Relaxed structures from a DFT study of an extra O atom in amorphous Cu50Zr50

They can include metastable forms, forms that only their symmetry keeps from distorting, and reference structures, such as a clean host or a free molecule. Many lattices were held, and may come from another functional. Learned potentials proposed many of the starting structures, and made any amorphous part.

A cell of the glass with one added O atom (50 Cu, 1 O and 50 Zr atoms), relaxed in r2SCAN:
101
Lattice="11.993 0.1095 0.2835 0.109 12.251 -0.2361 0.2829 -0.2398 11.8482" pbc="T T T"
Zr 8.065 7.563 0.211
Zr 11.715 8.486 0.435
Zr 4.151 2.69 0.727
Cu 2.184 0.264 0.754
Cu 8.608 3.92 0.828
Zr 0.984 5.55 0.827
Cu 10.294 6.002 0.984
Zr 6.332 10.594 0.98
Zr 7.187 1.466 1.219
Cu 3.662 10.282 1.322
Zr 9.304 10.396 1.344
Cu 2.393 8.055 1.488
Cu 1.181 10.414 1.546
Cu 4.503 0.268 1.831
Zr 3.95 5.585 1.85
Cu 0.233 0.986 2.028
Cu 6.341 6.472 2.145
Cu 9.765 0.823 2.24
Cu 6.351 3.811 2.233
Zr 10.848 3.446 2.343
Cu 4.926 8.429 2.301
Cu 9.834 7.886 2.528
Zr 1.719 3.201 2.881
Zr 8.602 5.538 2.958
Zr 0.178 8.585 3.148
Cu 11.296 11.384 3.228
Zr 2.421 12.129 3.167
Cu 8.344 2.689 3.299
Cu 11.418 5.872 3.43
Cu 1.807 6.289 3.385
Zr 7.362 8.699 3.399
Cu 4.288 3.317 3.519
Cu 5.236 10.698 3.544
Zr 8.18 11.863 3.657
Zr 5.457 1.13 4.11
Zr 3.079 9.013 4.054
Cu 4.848 6.958 4.361
Cu 9.949 9.739 4.422
Zr 6.422 4.767 4.75
Zr 11.073 1.47 4.796
Cu 9.57 4.114 5.097
Zr 3.145 4.942 5.349
Zr 9.854 6.947 5.28
Zr 0.858 10.68 5.478
Cu 3.798 11.514 5.454
Zr 2.407 1.831 5.57
Cu 5.363 9.088 5.625
Zr 12.15 4.243 5.667
Cu 7.075 7.25 5.658
Zr 0.851 7.356 5.743
Zr 7.938 2.035 5.805
Cu 8.098 9.482 5.901
Cu 5.097 2.961 5.987
Zr 6.534 11.481 6.211
Zr 9.81 11.854 6.487
Cu 3.286 7.884 6.607
Zr 5.061 6.069 7.212
Zr 10.432 8.886 7.249
Cu 11.989 1.13 7.271
Zr 8.191 5.419 7.314
Cu 2.146 0.082 7.562
Cu 3.705 3.693 7.761
Cu 2.17 5.698 7.759
Zr 4.588 1.078 7.889
Zr 9.973 2.83 7.929
Zr 3.642 10.173 7.87
Zr 11.198 5.845 8.029
Zr 6.572 8.638 8.068
Cu 8.534 10.464 8.294
Cu 7.688 0.959 8.361
Zr 1.247 2.994 8.373
Zr 6.473 3.414 8.455
Zr 12.171 11.123 8.713
Zr 1.131 8.015 8.831
Cu 6.404 11.379 8.975
Cu 3.968 7.679 9.11
Cu 8.695 7.427 9.193
Cu 6.425 6.191 9.518
Cu 11.467 1.359 9.868
Cu 8.72 5.074 9.928
Cu 2.036 0.265 9.99
Cu 3.665 2.305 9.959
Cu 1.016 5.396 9.956
Zr 3.759 4.907 10.247
Cu 5.166 9.621 10.177
Zr 10.241 9.396 10.265
O 0.403 9.678 10.284
Cu 6.281 1.612 10.432
Cu 8.52 2.575 10.401
Zr 8.889 12.097 10.383
Cu 10.742 6.715 10.504
Cu 7.582 9.51 10.495
Zr 4.628 12.057 10.733
Zr 10.922 3.972 10.852
Zr 2.509 9.803 10.887
Cu 2.481 7.07 11.036
Zr 1.371 2.362 11.642
Zr 6.601 4.49 11.59
Zr 5.143 7.5 11.596
Zr 11.878 11.625 11.828
Cu 10.271 1.669 11.986
